First-principles data

Calculations on the (101) facet of PdSe in P4_2/mmc (slab thickness = 6.3 Å) with HSE06 yield a computed band gap of 1.0 eV. As measured, bulk PdSe (P42/m) has a band gap of 0.2 eV (thermal gap). With HSE06+D3(BJ), we obtain for a sheet of Mo5S7SeTe2 in Cm (1 layer) a computed band gap of 1.9 eV. With r²SCAN, we obtain for AgCuHf2 in P4mm a computed band gap of 0.0 eV. Calculations on the (100) facet of Al3CoNi3 in Imm2 (slab thickness = 6.6 Å) with HSE06 yield a computed band gap of 0.0 eV. With HSE06, we obtain for the (100) facet of BaSr2Zn4 in Immm (slab thickness = 11.0 Å) a computed band gap of 0.0 eV. Calculations on the (110) facet of Ba3Mg2 in P4/mmm (slab thickness = 9.1 Å) with r²SCAN yield a computed band gap of 0.0 eV. With HSE06, we obtain for the (100) facet of BaCuFSe in P4/nmm (slab thickness = 6.2 Å) a computed band gap of 2.0 eV. When BaCuFSe (P4/nmm) is measured, the band gap is 3.0 eV (298 K, bulk sample, undoped). Calculations on Hg4Mg6S2Se7Te in Pm with HSE06 yield a computed band gap of 0.6 eV.